Simulation summary

La₃Pd₂ (R3̄, No. 148)
functional: SevenNet-l3i5 (machine-learned potential)
bulk modulus B0: 44 GPa

LaY₃Se₄ (Pm3̄m, No. 221)
functional: DFT-LDA
bulk modulus B0: 90 GPa

TiCrC₂ (R3̄m, No. 166)
functional: PET-OMat-S (machine-learned potential)
bulk modulus B0: 232 GPa

Sn₂GeSiO₈ (P1̄, No. 2)
functional: rigid-ion Morse (force field)
bulk modulus B0: 247 GPa

CdTe
functional: PBE+D3
bulk modulus B0: 40 GPa
observed: bulk modulus 42.4 GPa (zincblende)

Na₂SrCdSb₂ (Pmc2₁, No. 26)
functional: r2SCAN meta-GGA
bulk modulus B0: 32 GPa

ZnCdIn₄O₈ (F4̄3m, No. 216)
functional: DFT (PBE)
bulk modulus B0: 129 GPa

Zn2SeTe (P-4m2)
functional: DFT-LDA
bulk modulus B0: 63 GPa